Simulation summary

B₁₄C₁₂N₁₃ (P3̄) by r2SCAN => density 2.14 g/cm³, energy above competing phases 28 meV/atom, cohesive energy 7.06 eV/atom
NaY₂OF₅ (I4̄m2) by r2SCAN => density 4.40 g/cm³, energy above competing phases 35 meV/atom, cohesive energy 5.88 eV/atom
tetragonal lutetium pyrogermanate by r2SCAN => density 7.29 g/cm³, cohesive energy 6.12 eV/atom
YAl4C3N (C2/m) by r2SCAN => density 3.77 g/cm³, cohesive energy 5.76 eV/atom
AgBi₄S₇ (silver bismuth sulfide) (P3̄m1) by r²SCAN+rVV10 => density 6.58 g/cm³, energy above competing phases 60 meV/atom, cohesive energy 3.24 eV/atom, states at Fermi level 0.40 per eV per atom
BaW₄N₆ (barium tungsten nitride) (Pmm2) by r2SCAN => density 11.49 g/cm³, energy above competing phases -69 meV/atom, cohesive energy 6.44 eV/atom, states at Fermi level 0.13 per eV per atom
InSi2N3 (Cmc21) by r2SCAN => density 5.14 g/cm³, energy above competing phases 339 meV/atom, cohesive energy 5.02 eV/atom
U₄Hf₅P₁₀ (uranium hafnium phosphide) (P1̄) by r2SCAN => density 9.09 g/cm³, cohesive energy 5.94 eV/atom, states at Fermi level 0.373 per eV per atom
ordered Ga₀.₅Al₀.₅Sb (P4̄m2) by r²SCAN+rVV10 => density 4.90 g/cm³, energy above competing phases 2 meV/atom, cohesive energy 3.31 eV/atom
Tm₂GeO₅ (P2₁/c) by HSE06 => density 7.87 g/cm³, energy above competing phases -2 meV/atom
SiBAsO₆ (C2) by r2SCAN => density 3.15 g/cm³, energy above competing phases 30 meV/atom, cohesive energy 5.57 eV/atom
LiAc₂AgO₄ (lithium actinium silver oxide) (P1̄) by r2SCAN => density 8.48 g/cm³, energy above competing phases 51 meV/atom, cohesive energy 5.48 eV/atom
LiYGeSe₄ (Pnma) by r²SCAN+rVV10 => density 4.48 g/cm³, energy above competing phases 43 meV/atom, cohesive energy 4.18 eV/atom
Ca₆Y₄CoNi₁₅GaSi₃ (P1̄) by r2SCAN => density 6.02 g/cm³, energy above competing phases 93 meV/atom, cohesive energy 4.36 eV/atom, states at Fermi level 0.59 per eV per atom
monoclinic magnesium tungstate by r2SCAN => density 6.91 g/cm³, energy above competing phases -91 meV/atom, cohesive energy 6.15 eV/atom [observed: density = 6.89 g/cm³]
LiBaAgSiS₄ (I4̄) by r2SCAN => density 3.77 g/cm³, cohesive energy 4.21 eV/atom
SmOs₂Si₂ (samarium osmium silicide) (I4/mmm) by r2SCAN => density 11.43 g/cm³, energy above competing phases -111 meV/atom, states at Fermi level 0.49 per eV per atom
BaZn₂AsN (Cmcm) by r2SCAN => density 6.21 g/cm³, cohesive energy 3.06 eV/atom, states at Fermi level 0.001 per eV per atom
ZrNiGe (zirconium nickel germanide) (P6̄2m) by r2SCAN => density 7.91 g/cm³, energy above competing phases 98 meV/atom, cohesive energy 5.50 eV/atom, states at Fermi level 0.51 per eV per atom
BaLa₆Al₂ThN₆ (Amm2) by r2SCAN => density 6.59 g/cm³, cohesive energy 5.42 eV/atom, states at Fermi level 0.393 per eV per atom
Rh₅Cd₂B₂As (P4/mbm) by LDA => density 10.85 g/cm³, energy above competing phases 14 meV/atom, states at Fermi level 0.45 per eV per atom
Na₂Te₂O₇ (Imma) by r2SCAN => density 5.01 g/cm³, energy above competing phases -51 meV/atom, cohesive energy 3.80 eV/atom
intermetallic TiAl₂ (Cmmm) by r2SCAN => density 3.59 g/cm³, energy above competing phases -17 meV/atom, cohesive energy 4.42 eV/atom, states at Fermi level 0.36 per eV per atom [observed: TiAl2 (I41/amd): density = 3.512 g/cm³ (X-ray density)]
BeCd₇SnSi₇As₁₂P₄ (P1) by HSEsol => density 4.93 g/cm³, energy above competing phases 31 meV/atom
Ti2WOs3 (P-3m1) by r2SCAN => density 15.93 g/cm³, energy above competing phases 148 meV/atom, cohesive energy 7.35 eV/atom, states at Fermi level 0.82 per eV per atom
Ga₂AsTe (P3̄m1) by r²SCAN+rVV10 => density 5.35 g/cm³, energy above competing phases 35 meV/atom, cohesive energy 3.29 eV/atom
AgMo₆Te₆ (silver molybdenum telluride) (C2/m) by r²SCAN+D4 => density 7.31 g/cm³, energy above competing phases -12 meV/atom, states at Fermi level 0.28 per eV per atom
LiBa₂ScSi₂ (lithium barium scandium silicide) (P4̄m2) by r²SCAN+rVV10 => density 3.81 g/cm³, energy above competing phases -4 meV/atom, cohesive energy 3.87 eV/atom, states at Fermi level 0.04 per eV per atom
AlTi₃₆N₄₀ (aluminum titanium nitride) (P4) by r2SCAN => density 5.14 g/cm³, energy above competing phases 12 meV/atom, cohesive energy 6.60 eV/atom, states at Fermi level 0.29 per eV per atom
BaLaMgRuO₆ (I4̄) by r2SCAN => density 6.53 g/cm³, energy above competing phases 14 meV/atom, cohesive energy 5.76 eV/atom
GdGe₃₉AsSe₃₂S₇ (P1) by r2SCAN => density 4.86 g/cm³, energy above competing phases 94 meV/atom, cohesive energy 3.46 eV/atom
Gd₈RhTa₇O₃₂ (gadolinium rhodium tantalum oxide) (P1) by r2SCAN => density 8.50 g/cm³, energy above competing phases 74 meV/atom, cohesive energy 7.10 eV/atom